DFT results

We ran rev-vdW-DF2 on Mo(110) with adsorbed OH and found that its q_Bader(ads) is -0.64 e, its adsorption-induced work function change at a coverage of one adsorbate per 1.12 nm² is -0.39 eV and its top harmonic vibrational frequency of the adsorbed species is 3632 cm^-1.
When cyclo-[C(C(CH2)(CH3))CH(O)CHC(CH2)CHCH] on Ru(0001) is calculated with rev-vdW-DF2, the q_Bader(ads) is -1.02 e, the adsorption-induced work function change at a coverage of one adsorbate per 1.59 nm² is -0.84 eV and the top harmonic vibrational frequency of the adsorbed species is 3108 cm^-1.
We ran r2SCAN+rVV10 on adsorption system of H2O on hydroxylated HfO2(001) (monoclinic phase), 7.6 bridging OH nm^-2 (undissociated, 0.95 molecules/nm²) and found that its total Bader charge summed over the adsorbate atoms, net of nuclear charge is 0.02 e and its vacuum-level change caused by the adsorbate is -0.24 eV.
We ran rev-vdW-DF2 on Pt(cyclo[CH2CH2CHCHCH2CHCHCH])(CH3)2 adsorbed on Si-terminated PtSi(011) (axes b < a < c) and found that its q_Bader(ads) is -0.60 e, its adsorption-induced work function change at a coverage of one adsorbate per 1.58 nm² is -1.16 eV and its top harmonic vibrational frequency of the adsorbed species is 3058 cm^-1.
When atomic oxygen adsorbate on unpassivated ZrN(100) (θ = 0.73 nm⁻²) is calculated with r2SCAN+rVV10 (remark: the program warned about an electronic state; a bond of the surface opens), the total Bader charge summed over the adsorbate atoms, net of nuclear charge is -1.14 e, the work function change upon adsorption is 0.78 eV and the adsorbate spin magnetic moment from Hirshfeld partitioning (absolute value) is 0.00 Bohr magnetons.
We ran rev-vdW-DF2 on Al(C2H5)3Cl adsorbed on the Al/Ni-terminated NiAl(110) surface and found that its q_Bader(ads) is -0.79 e, its adsorption-induced work function change at a coverage of one adsorbate per 0.94 nm² is -0.43 eV and its top harmonic vibrational frequency of the adsorbed species is 2995 cm^-1.
We ran r2SCAN+rVV10 on Hf(OEt)4 adsorbed on TiN(111), with a full layer of NH in the places of the next N (undissociated, 0.68 molecules/nm²) (remark: an idealized termination) and found that its total Bader charge summed over the adsorbate atoms, net of nuclear charge is -0.12 e and its work function change upon adsorption is 1.17 eV.
We ran rev-vdW-DF2 on CH3 adsorbed on Ir(111) precovered with 5.8 CH3C per nm² (1.03 nm² cell) and found that its q_Bader(ads) is -0.17 e, its adsorption-induced work function change is -0.01 eV and its top harmonic vibrational frequency of the adsorbed species is 3021 cm^-1.
We ran r2SCAN+rVV10 on EtOH adsorbed on hydroxylated bixbyite Y2O3(111), with 3.1 bridging OH per nm² (undissociated, 0.52 molecules/nm²) (remark: at best metastable, as a reacted form is lower in r2SCAN+rVV10; a bond of the surface opens) and found that its total Bader charge summed over the adsorbate atoms, net of nuclear charge is -0.06 e and its vacuum-level change caused by the adsorbate is -0.05 eV.
When cyclic C(CHCH)CCHCHCH adsorbed on the Rh(211) surface is calculated with rev-vdW-DF2, the q_Bader(ads) is -0.63 e, the adsorption-induced work function change at a coverage of one adsorbate per 1.07 nm² is -0.64 eV and the top harmonic vibrational frequency of the adsorbed species is 3077 cm^-1.
We ran rev-vdW-DF2 on Rh(CH2CHCH2) adsorbed on the Al/Rh-terminated RhAl(110) surface and found that its q_Bader(ads) is -0.65 e, its adsorption-induced work function change at a coverage of one adsorbate per 1.01 nm² is -0.65 eV and its top harmonic vibrational frequency of the adsorbed species is 3105 cm^-1.
We ran rev-vdW-DF2 on SiBrCl adsorbed on the Si-terminated (112) surface of tetragonal MoSi2 and found that its q_Bader(ads) is -0.13 e, its adsorption-induced work function change at a coverage of one adsorbate per 1.24 nm² is 0.34 eV and its top harmonic vibrational frequency of the adsorbed species is 491 cm^-1.
When BuOH adsorbed on amorphous SiO2 with 4.1 Si-CH3 per nm² (undissociated, 0.69 molecules/nm²) is calculated with r2SCAN+rVV10 (remark: one small patch, and a learned potential made the glass), the total Bader charge summed over the adsorbate atoms, net of nuclear charge is 0.01 e and the vacuum-level change caused by the adsorbate is 0.08 eV.
When AsH3/α-Al2O3(0001) (clean surface) (undissociated, 0.73 molecules/nm²) is calculated with r2SCAN+rVV10, the total Bader charge summed over the adsorbate atoms, net of nuclear charge is 0.04 e and the vacuum-level change caused by the adsorbate is -0.67 eV.
We ran r2SCAN+rVV10 on atomic Cl adsorbed on hydroxylated bixbyite In2O3(111), with 3.4 bridging OH per nm² (θ = 0.56 nm⁻²) (remark: a self-trapped state could be lower; the gap nearly closes, so it's sensitive to the cell and method) and found that its total Bader charge summed over the adsorbate atoms, net of nuclear charge is -0.70 e, its vacuum-level change caused by the adsorbate is 0.26 eV and its adsorbate spin magnetic moment from Hirshfeld partitioning (absolute value) is 0.00 Bohr magnetons.
We ran rev-vdW-DF2 on BN(C(CH3)(NCH(CH3)2))(CH(CH3)2) adsorbed on Cu(111) and found that its q_Bader(ads) is -0.02 e, its adsorption-induced work function change at a coverage of one adsorbate per 1.41 nm² is -1.35 eV and its top harmonic vibrational frequency of the adsorbed species is 3133 cm^-1.